First-principles data

amorphous In-Ga-Zn oxide (In:Ga:Zn = 2:1:2), O atom (bonded to 3 In at 2.06 to 2.10 Å), defect-free, quenched sample 7 / r²SCAN (remark: such values missed their lab check; a learned potential made the glass) / ¹⁷O QCC (C_Q): 4.73 MHz / quadrupole asymmetry parameter η: 0.12
amorphous In-Ga-Zn-O (In:Ga:Zn = 2:1:3), O atom (bonded to 2 In, 1 Ga and 1 Zn; to 1 In, 1 Ga and 1 Zn without the defect; 3.43 Å from the defect) at an O vacancy (charge +2; the missing O was bonded to 2 Ga and 2 Zn; nearest metals Ga at 2.1 Å, Zn at 2.2 Å, Zn at 2.4 Å, Ga at 2.4 Å and Zn at 3.2 Å) / HSE06 on r²SCAN geometries (remark: such values missed their lab check; a learned potential made the glass) / ¹⁷O QCC (C_Q): 3.48 MHz
amorphous GaZnO_x (Ga/Zn = 2/1), O atom (bonded to 1 Ga and 2 Zn; 2.82 Å from the defect) at an O vacancy (charge +2; the missing O was bonded to 2 Ga and 1 Zn; nearest metals Ga at 1.8 Å, Zn at 2.3 Å, Ga at 2.4 Å, Ga at 3.1 Å and Ga at 3.1 Å) / HSE06 on r²SCAN geometries (remark: such values missed their lab check; a learned potential made the glass) / ¹⁷O QCC (C_Q): 4.53 MHz
amorphous In-Ga-Zn-O (In:Ga:Zn = 1:3:6), O atom (bonded to 2 Ga and 1 Zn; to 1 Ga and 2 Zn without the defect; 2.37 Å from the defect) at an O vacancy (charge +2; the missing O was bonded to 1 Ga and 3 Zn; nearest metals Zn at 1.7 Å, Ga at 2.3 Å, Ga at 2.6 Å, Zn at 2.8 Å and Zn at 2.8 Å) / LAK on r²SCAN geometries (remark: such values missed their lab check; a learned potential made the glass; includes a lasting rearrangement of the glass) / ¹⁷O QCC (C_Q): 4.67 MHz
amorphous In-Ga-Zn-O (In:Ga:Zn = 4:1:1), O atom (bonded to 2 In, 1 Ga and 1 Zn at 1.92 to 2.25 Å), defect-free quenched configuration #7 / r²SCAN (remark: such values missed their lab check; a learned potential made the glass) / ¹⁷O QCC (C_Q): -2.37 MHz / quadrupole asymmetry parameter η: 0.27
amorphous GaZnO_x (Ga/Zn = 5/1), O atom (bonded to 3 Ga; 2.99 Å from the defect) (the lower in coupling of 2 such) at interstitial H (charge -1; as H on metal; nearest metals Ga at 1.6 Å, Zn at 1.9 Å, Ga at 3.0 Å, Ga at 3.2 Å and Ga at 3.2 Å) / LAK on r²SCAN geometries (remark: such values missed their lab check; a learned potential made the glass; usually not the lowest form at this charge) / ¹⁷O QCC (C_Q): 3.50 MHz
non-crystalline InGaZnO4 formed by cooling at 3 kelvin per picosecond, O atom (bonded to 1 In, 1 Ga and 1 Zn; 2.73 Å from the defect) at an O vacancy holding one H (charge -1; as H on metal; the missing O was bonded to 1 In, 1 Ga and 2 Zn; nearest metals Zn at 1.3 Å, Ga at 1.9 Å, Zn at 1.9 Å, In at 2.6 Å and Ga at 3.2 Å) / r²SCAN (remark: such values missed their lab check; a learned potential made the glass; it may ionize in a larger cell; metals trap two of the electrons, and in HSE06 such forms are almost never as stable as charge +1; the sign means little, as η is near 1) / ¹⁷O QCC (C_Q): 4.22 MHz / quadrupole asymmetry parameter η: 0.92
amorphous InGaO_x (In/Ga = 1/2), O atom (bonded to 1 In and 2 Ga at 1.84 to 2.17 Å), defect-free quenched configuration #4 / r²SCAN (remark: such values missed their lab check; a learned potential made the glass) / ¹⁷O QCC (C_Q): 6.01 MHz / quadrupole asymmetry parameter η: 0.32
amorphous In-Ga oxide (In:Ga = 2:1), O atom (bonded to 3 In and 1 Ga; 2.39 Å from the defect) at an O vacancy (charge +2; the missing O was bonded to 2 In and 1 Ga; nearest metals Ga at 1.9 Å, In at 2.5 Å, In at 2.8 Å, In at 3.2 Å and In at 3.6 Å) / HSE06 on r²SCAN geometries (remark: such values missed their lab check; a learned potential made the glass; includes a lasting rearrangement of the glass) / ¹⁷O QCC (C_Q): -3.57 MHz
amorphous In-Ga-Zn-O (In:Ga:Zn = 3:2:1), O atom (bonded to 2 In, 1 Ga and 1 Zn; 3.97 Å from the defect) at an O vacancy holding two H (charge +2; as one H on metal and a hydroxyl; the missing O was bonded to 2 In and 1 Ga; nearest metals In at 2.0 Å, In at 2.1 Å, Ga at 2.8 Å, Ga at 3.0 Å and Ga at 3.4 Å) / LAK on r²SCAN geometries (remark: such values missed their lab check; a learned potential made the glass) / ¹⁷O QCC (C_Q): -2.75 MHz
amorphous In-Ga-Zn-O (In:Ga:Zn = 2:3:1), O atom (bonded to 2 In and 1 Zn; 2.40 Å from the defect) at an O vacancy (charge +2; the missing O was bonded to 2 In and 1 Ga; nearest metals In at 2.1 Å, In at 2.4 Å, Ga at 2.8 Å, Ga at 3.1 Å and Zn at 3.3 Å) / HSE06 on r²SCAN geometries (remark: such values missed their lab check; a learned potential made the glass; includes a lasting rearrangement of the glass) / ¹⁷O QCC (C_Q): 5.58 MHz
amorphous In-Ga oxide (In:Ga = 1:5), O atom (bonded to 3 Ga at 1.82 to 1.98 Å), defect-free, quenched sample 5 / HSE06 on r²SCAN geometries (remark: such values missed their lab check; a learned potential made the glass) / ¹⁷O QCC (C_Q): 4.85 MHz